DFT results

bismuth copper oxide (BiCu4O3) (space group P-1) by r2SCAN+rVV10 → ΔHf -0.66 eV per atom